* InGaZnO$_{4}$ quenched into the amorphous state at 3 K ps⁻¹, Ga atom (bonded to 4 O; 2.72 Å from the defect) at an O vacancy (charge +2; the missing O was bonded to 3 Ga; nearest metals Ga at 1.7 Å, Ga at 2.1 Å, Ga at 2.7 Å, Ga at 2.7 Å and In at 3.3 Å): r2SCAN (remark: such values missed their lab check; a learned potential made the glass; includes a lasting rearrangement of the glass) C_Q (e²qQ/h) of ⁷¹Ga -11.0 MHz, asymmetry parameter η of the electric field gradient tensor 0.89
* bulk MgCl2 [R-3m], etch reaction MgCl2(s) + THF(g) → MgCl2(THF)(g): RPBE//r2SCAN+rVV10 (remark: only r2SCAN+rVV10 has a lab check's verdict) energy of the overall reaction per atom removed 0.57 eV
* a single Au adatom on Si(100)-(2×1), with one H on each dimer atom: PBEsol (remark: the same calculation in r2SCAN+rVV10 missed its lab check on metal adatoms) adsorption energy referenced to the isolated gas-phase atom (negative if bound) -2.321 eV
* single Ti atom on Se-deficient freestanding monolayer InSe, one Se atom removed from the top surface, adatom site after deposition from below: r2SCAN+rVV10 Bader charge of Ti 1.31 e, local magnetic moment on the Ti atom from Hirshfeld partitioning 1.22 Bohr magnetons, net spin magnetization 2 Bohr magnetons, nearest-neighbour Ti–Se distance 2.45 angstrom, nearest-neighbour Ti–In distance 2.76 angstrom